Computed values

crystal	space group	system	functional	remark	result
cubic SrF2	Fm-3m	+1.6% biaxial strain in the (110) plane, other dimensions held	PBEsol	-	computed smallest direct gap 6.765 eV
InScN2	R-3m	-	LDA	-	hole mass (harmonic mean over directions) 0.395 m_e
GaIn3N4	P3m1	-	GFN1-xTB (tight binding)	-	volume 16.1 Å³/atom
MoTiN	I-4m2	-	PBEsol	-	density 7.463 g/cm³; mean distance to the nearest neighbour 2.062 Å
Hf4S2Se3Te3	P3m1	-	optB88-vdW	doubtful: it includes the strain energy of another functional's geometry	formation energy -1.18 eV/atom
NiPdCoSi6	Imm2	-0.8% [010] uniaxial strain	r2SCAN	-	longest distance from Ni to its first shell of neighbours 2.345 Å; mean transverse strain 0.323 %
In2CuSe3Br	P1	-1% [100] uniaxial strain	PBE	-	computed band gap 0.55 eV
NbWSe4	-	sheet	r2SCAN	-	work function 5.50 eV
ZrHf3O8	P-42m	-1% [001] uniaxial strain	r2SCAN	-	lowest optical phonon at the zone centre (negative if imaginary) 78.11 cm⁻¹; mean electronic relative permittivity 4.837; long-wavelength refractive index (mean over directions) 2.199; birefringence (extraordinary less ordinary index) -0.116
Ge2In2STe4	Cm	-	PBE	-	volume 29.0 Å³/atom
SiGe	P3m1	-	LDA	-	bulk modulus 86 GPa
InSbSe2Te	R3m	-	optB88-vdW	without LO-TO splitting	highest zone-center phonon 180 cm-1